When layered hexagonal AlN co-doped with 12.5 cat% Sr and 12.5 cat% Si, held flat (stress-free, one quasi-random Al36Sr6Si6N48 cell) is calculated with r2SCAN+rVV10 (remark: not checked against measurements), the energy relative to the wurtzite phase is 348.8 meV per formula unit. We ran r2SCAN+rVV10 on B3-type ZnO with cation-site occupancies of 4.17% Li and 4.17% B (stress-free, one quasi-random Zn44Li2B2O48 cell) (remark: not checked against measurements) and found that its energy relative to the wurtzite phase is 19.2 meV per formula unit. When the rock-salt phase of Al0.75Sc0.25N containing 2.08 at.% Si (cation basis) and 2.08 at.% C (anion basis) (stress-free, one quasi-random Al35Sc12SiCN47 cell) is calculated with LDA (remark: the same calculation in r2SCAN+rVV10 missed its lab check), the energy relative to the wurtzite phase is 76.4 meV per formula unit. We ran HSE06 on r2SCAN+rVV10 geometries on B3-type AlN with cation-site occupancies of 12.5% Be and 12.5% Sn (stress-free, one quasi-random Al36Be6Sn6N48 cell) (remark: not checked against measurements) and found that its energy relative to the wurtzite phase is 8.8 meV per formula unit. We ran r2SCAN+rVV10 on B3-type Al0.67Sc0.33N with cation-site occupancies of 8.33% Ca and 8.33% Si (stress-free, one quasi-random Al24Sc16Si4Ca4N48 cell) (remark: not checked against measurements) and found that its energy relative to the wurtzite phase is 88.6 meV per formula unit. We ran HSE06 on r2SCAN+rVV10 geometries on rock salt Zn0.67Mg0.33O with Ce on 2.08% of the cation sites and compensating vacancies on 2.08% of the cation sites (stress-free, one quasi-random Zn30Mg16CeO48 cell) (remark: the same calculation in r2SCAN+rVV10 missed its lab check) and found that its energy relative to the wurtzite phase is 89.1 meV per formula unit. We ran r2SCAN+rVV10 on layered hexagonal ZnO co-doped with 8.33 cat% Na and 8.33 cat% Al, held flat (stress-free, one quasi-random Zn40Na4Al4O48 cell) (remark: not checked against measurements) and found that its energy relative to the wurtzite phase is 63.0 meV per formula unit. We ran PBEsol on B3-type GaN with cation-site occupancies of 4.17% Be and 4.17% Sn (stress-free, one quasi-random Ga44Be2Sn2N48 cell) (remark: not checked against measurements) and found that its energy relative to the wurtzite phase is 18.5 meV per formula unit. When B3-type AlN with cation-site occupancies of 16.7% In and 16.7% Gd (stress-free, one quasi-random Al32In8Gd8N48 cell) is calculated with LDA (remark: not checked against measurements), the energy relative to the wurtzite phase is 39.2 meV per formula unit. We ran r2SCAN on B1-phase ZnO with Ti occupying 4.17% of the cation sites and 4.17% of the cation sites vacant for charge compensation (stress-free, one quasi-random Zn44Ti2O48 cell) (remark: the same calculation in r2SCAN+rVV10 missed its lab check) and found that its energy relative to the wurtzite phase is 144.5 meV per formula unit. When layered hexagonal GaN co-doped with 25 cat% Zn and 8.33 cat% Mo, held flat (stress-free, one quasi-random Ga32Zn12Mo4N48 cell) is calculated with HSE06 on r2SCAN+rVV10 geometries (remark: not checked against measurements; an electronic state is unsure; a structure has almost no gap, so the k-mesh may be too coarse; a structure wasn't relaxed in its final electronic state), the energy relative to the wurtzite phase is 333.7 meV per formula unit. We ran r2SCAN on layered hexagonal (held flat) AlN with Y on 8.33% of the cation sites, with the dopants filling adjacent basal planes in turn (stress-free, Al44Y4N48 cell) (remark: not checked against measurements) and found that its energy relative to the wurtzite phase is 233.3 meV per formula unit.